Simulation summary

Sc2RuAgC (P4/mmm) by vdW-DF2 => computed energy band gap 0.00 eV
ordered AlP0.5Sb0.5 (R3m, no. 160) by DFT (r2SCAN) (remark: without LO-TO splitting) => highest Γ-point phonon frequency 419 1/cm
NiGaAs (P4/nmm, no. 129) by DFT-LDA => N(E) within ~0.2 eV of E_F 0.407 states/eV per atom
ScCoIr2B2 (Cccm, no. 66), (010) plane strained biaxially by +1% by hybrid DFT (HSE06) => V/N 12.1 Å^3/atom
Cu2ZnCl4 (P-42m, no. 111) by DFT (r2SCAN) => average electronic part of the relative permittivity 3.670, orientationally averaged refractive index in the long-wavelength limit 1.916
Ta3Hg (Pm-3n) by DFT (r2SCAN) => D_calc 16.89 g cm⁻³, average nearest-neighbor distance ⟨d_NN⟩ 2.711 Å, lattice parameter along the a axis 5.267 Å, mean bond length between the Hg site and its 12 nearest neighbours 2.945 Å
PbSi4GeC4 (Cm, no. 8) by PET-OMat-S (machine-learned potential) => lowest Γ-point phonon frequency excluding acoustic modes (imaginary reported as negative) 89.56 1/cm
NaLiSn2F6 (R3) by hybrid DFT (HSE06) => V/N 16.4 Å^3/atom
RbOsF6 (R-3m, no. 166), lattice parameters set to CsOsF6 values by HSE12 => lowest Γ-point phonon frequency excluding acoustic modes (imaginary reported as negative) 20.40 1/cm
Cd2ZnS2Te (P3m1, no. 156) by CAM-B3LYP => computed minimum direct band gap 3.050 eV
MgGeP2 (magnesium germanium phosphide) (P-4m2, no. 115) by hybrid DFT (HSE06) => computed energy band gap 1.07 eV; vs expt.: MgGeP2 (sphalerite, F-43m): band gap = 2.0 eV
Y2CoRu3P4 (C222, no. 21), (001) plane strained biaxially by +2% by PET-OMat-S (machine-learned potential) => elastic strain energy 10.61 meV/atom, mean in-plane normal stress in the tension-positive convention 5.161 GPa